With DFT (r2SCAN), we obtain for KBaBP₂O₈ (Cc, no. 9) an energy separation ΔE to the next valence band of 0.00 eV.

With DFT (r2SCAN), we obtain for HfRhPtCu (Pmmm) a mean Bader effective charge QB of Hf of 1.83 e, a mean Bader effective charge QB of Rh of -0.72 e, a mean Bader effective charge QB of Pt of -1.13 e and a mean Bader effective charge QB of Cu of 0.02 e.

Calculations on Ca₂Pt₂Ge₃ (Cmcm, no. 63) with DFT (r2SCAN) yield a shortest Ge–Ge distance of 2.43 Å, a closest Pt–Ge contact distance of 2.49 Å and a closest Ca–Ge contact distance of 2.95 Å.

With r2SCAN shifted to the HSE06 gap, we obtain for scandium tungstate (P2/c, no. 13) a real part of the refractive index for E ∥ b at 589 nm of 2.17, a n at 589 nm along the indicatrix axis 46° from the crystallographic c axis of 2.24 and a principal refractive index at 589 nm (28° from a) of 2.29.

Calculations on Li2NpPuF8 (I-4) with r2SCAN+U yield a local magnetic moment on Np of -3.49 μ_B and a local magnetic moment on Pu of 4.46 μ_B.

Calculations on C10H12Nd2O14 (P-1) with r2SCAN+rVV10 yield an elastic modulus c11 of 62.6 GPa, an elastic modulus c12 of 28.6 GPa, an elastic modulus c13 of 27.3 GPa, an elastic modulus c22 of 43.9 GPa, an elastic modulus c23 of 18.7 GPa and an elastic modulus c33 of 72.9 GPa.

Calculations on KIrH₂Cl₈ (P-1, no. 2) with r2SCAN+rVV10 yield a me* (DOS) of 6.2 m_e, an effective DOS Nc (T = 300 K) of 3.9e+20 cm⁻³, a spacing of the two lowest conduction bands in the spin channel of the CBM of 0.05 eV, an effective mass of a hole (m*h) of 7.8 m_e, a hole density-of-states effective mass of 7.8 m_e and an effective density of states at the valence band edge at 300 K of 5.5e+20 cm⁻³.

Calculations on VRh₆Ge (P4/mmm, no. 123) with DFT (r2SCAN) yield a ρλ along the worst axis of 10.5 ×10⁻¹⁶ Ω m².

Calculations on RuPt5 (P4/mmm) with DFT (r2SCAN) yield an elastic modulus c11 of 436 GPa, an elastic modulus c12 of 190 GPa, an elastic modulus c13 of 228 GPa, an elastic modulus c33 of 381 GPa, an elastic modulus c44 of 82.9 GPa and an elastic modulus c66 of 83.3 GPa.

With r2SCAN+rVV10, we obtain for Na3Sr3Bi2Sb (P-62m) a m* of holes parallel to the (001) plane of 1.4 m_e and a hole eff. mass (c direction) of 0.16 m_e.

Calculations on MnAu3Te4 (P-43m) with r2SCAN+rVV10 yield a mean Bader effective charge QB of Mn of 1.03 e, a mean Bader effective charge QB of Au of -0.41 e and a mean Bader effective charge QB of Te of 0.05 e.

Calculations on La2Pt3Ga4Sn (P-4m2) with DFT (r2SCAN) yield an interband part of Im ε(ω) at a photon energy of 0.5 eV of 63, an interband part of Im ε(ω) at a photon energy of 0.75 eV of 39, an interband part of Im ε(ω) at a photon energy of 1 eV of 29, an interband part of Im ε(ω) at a photon energy of 1.25 eV of 24, an interband part of Im ε(ω) at a photon energy of 1.5 eV of 19 and an interband part of Im ε(ω) at a photon energy of 2 eV of 17.

With DFT (r2SCAN), we obtain for NaAl(SeO₄)₂ (C2/m, no. 12) an E_above_hull of 0.0 meV/atom, a cohesive energy Ec of 4.16 eV atom⁻¹ and a ρ of 3.68 g/cc.

Calculations on RbAmTe₂ (P6₃/mmc, no. 194) with r2SCAN+rVV10 yield a net spin moment of 0.0 μB per atom.

Calculations on Ti₂Zn₂Ga (Cmmm, no. 65) with DFT (r2SCAN) yield a Zn quadrupolar coupling magnitude of 11.2 MHz, a highest Zn NQR frequency of 3.02 MHz, a main component Vzz of the EFG tensor at Ga of -8.91 ×10²¹ V/m², an asymmetry parameter of the electric field gradient at Ga of 0.07, a Ga quadrupolar coupling magnitude of 36.8 MHz and a highest Ga NQR frequency of 18.4 MHz.

With DFT (r2SCAN), we obtain for Mg₉Ag₁₁In₄ (Cmmm, no. 65) a ρλ along the worst axis of 20.2 ×10⁻¹⁶ Ω m².

Calculations on Na₂PdBr₆ (P2₁/c, no. 14) with r2SCAN+rVV10 yield an E_above_hull of 0.0 meV/atom, a cohesive energy Ec of 2.71 eV atom⁻¹ and a ρ of 4.44 g/cc.

Calculations on Ag5AuTe6 (P-1) with r2SCAN+rVV10 yield a bandgap calculated with spin–orbit coupling (SOC) of 0.00 eV.

Calculations on LiPd (P-6m2, no. 187) with DFT (r2SCAN) yield a mean atoms-in-molecules (AIM) basin volume for Li of 3.4 Å^3 and a mean atoms-in-molecules (AIM) basin volume for Pd of 24.1 Å^3.

Calculations on AgC₃O₅N₅ (P2₁/c, no. 14) with DFT (r2SCAN) yield a mean atoms-in-molecules (AIM) basin volume for Ag of 20.3 Å^3, a mean atoms-in-molecules (AIM) basin volume for C of 7.7 Å^3, a mean atoms-in-molecules (AIM) basin volume for O of 14.5 Å^3 and a mean atoms-in-molecules (AIM) basin volume for N of 11.3 Å^3.

With DFT (r2SCAN), we obtain for Fe₂Ge (I4/mmm, no. 139) a Fe 3d PDOS at EF (states/eV/Fe atom) of 0.65, a Ge 4s PDOS at EF (states/eV/Ge atom) of 0.061 and a Ge 4p PDOS at EF (states/eV/Ge atom) of 0.27.

Calculations on ZrPd9Au2 (P4/mmm) with DFT (r2SCAN) yield an intensity reflection coefficient at 450 nm of 56 %, an intensity reflection coefficient at 550 nm of 57 %, an intensity reflection coefficient at 633 nm of 59 % and an intensity reflection coefficient at 650 nm of 60 %.

With DFT (r2SCAN), we obtain for Y2PdZn3Al4 (P-4m2) a volume-specific absorption cross-section σ_abs/V of a small sphere in H₂O (400–700 nm) of 15 μm²/μm³ and a volume-specific absorption cross-section σ_abs/V of a small sphere in H₂O (700–1350 nm) of 6.3 μm²/μm³.

Calculations on FeRh₄Ga₃ (P4/mmm, no. 123) with DFT (r2SCAN) yield a main component Vzz of the EFG tensor at Fe of 3.29 ×10²¹ V/m², an asymmetry parameter of the electric field gradient at Fe of 0.00, a main component Vzz of the EFG tensor at Rh of -1.76 ×10²¹ V/m² and an asymmetry parameter of the electric field gradient at Rh of 0.04.

With r2SCAN+rVV10, we obtain for Ni5AsSe2 (I4/mmm) a mean atomic volume of 14 Å^3/atom.

Calculations on Mn₃OF₅ (P1, no. 1) with r2SCAN+U yield a Mn 3d PDOS per atom integrated over occupied states of 5.0, a mean energy of the filled manganese 3d states measured from the Fermi level of -3.33 eV, an O 2p PDOS per atom integrated over occupied states of 5.1, a mean energy of the filled oxygen 2p states measured from the Fermi level of -3.59 eV, a F 2p PDOS per atom integrated over occupied states of 5.7 and a mean energy of the filled fluorine 2p states measured from the Fermi level of -5.62 eV.

Calculations on Ti₂TaIn (P4/mmm, no. 123) with DFT (r2SCAN) yield an interband part of Im ε(ω) at a photon energy of 0.5 eV of 47, an interband part of Im ε(ω) at a photon energy of 0.75 eV of 49, an interband part of Im ε(ω) at a photon energy of 1 eV of 28, an interband part of Im ε(ω) at a photon energy of 1.25 eV of 21, an interband part of Im ε(ω) at a photon energy of 1.5 eV of 23 and an interband part of Im ε(ω) at a photon energy of 2 eV of 21.

With hybrid DFT (HSE06), we obtain for TlThSe₂Cl (P2₁/m, no. 11) a theoretical direct gap Eg^dir of 2.90 eV, a bandgap calculated with spin–orbit coupling (SOC) of 2.63 eV and a theoretical smallest same-k valence-to-conduction gap with SOC of 2.87 eV.

Calculations on Mg₆Zn₅Sn (Immm, no. 71) with DFT (r2SCAN) yield an optical dielectric constant (real part, 633 nm) of -20 and an imaginary dielectric function ε2(633 nm) of 23.

Calculations on KNaGdNbO₅ (P4/nmm, no. 129) with DFT (r2SCAN) yield a paramagnetic Curie–Weiss temperature of -0.22 K.

Calculations on the 193Ir Mössbauer spectrum of TiFeNiIr (Pmmm) with DFT (r2SCAN) yield an isomeric shift of iridium referred to Ir metal of 1.39 mm/s.

Calculations on Pb₂YSbO₆ (C2/m, no. 12) with DFT (r2SCAN) yield a me* (DOS) of 0.41 m_e, an effective DOS Nc (T = 300 K) of 6.5e+18 cm⁻³, an energy distance from the lowest conduction band to the next of 1.24 eV, an effective mass of a hole (m*h) of 1.5 m_e, a hole density-of-states effective mass of 2.5 m_e and an effective density of states at the valence band edge at 300 K of 9.7e+19 cm⁻³.